Simulation summary

compound & symmetry & system & theory & remark & result \\
\hline
trigonal Hf₂Au₄N & P-3m1, trigonal & no spin & r2SCAN & - & formation energy -0.67 eV per atom \\
rhombohedral HgPdF₆ & R-3, rhombohedral & - & r2SCAN+rVV10 & - & bulk modulus 44 GPa \\
hexagonal Pb₃CuSiSe₄Br₃ & P6₃, hexagonal & - & r2SCAN & - & density 6.24 g/cm³; energy above competing phases 32 meV/atom; cohesive energy 3.30 eV/atom \\
monoclinic Lu₂HfSnS₆ & C2/m, monoclinic & - & r2SCAN+rVV10 & - & volume 24.7 Å³ per atom \\
rhombohedral KHfTi₂N₄ & R3m, rhombohedral & - & r2SCAN & - & shear modulus 103 GPa; Young's modulus 258 GPa \\
w-InN & - & (11-20) surface & r2SCAN & - & surface energy 1.53 J/m² \\
tetragonal Mg₄In₂N & I4₁/amd, tetragonal & - & r2SCAN & - & volume 18.1 Å³ per atom \\
monoclinic Gd₈IrTa₇O₃₂ & C2, monoclinic & - & r2SCAN & the magnetic order is undecided & magnetic moment 0.54 μB per atom \\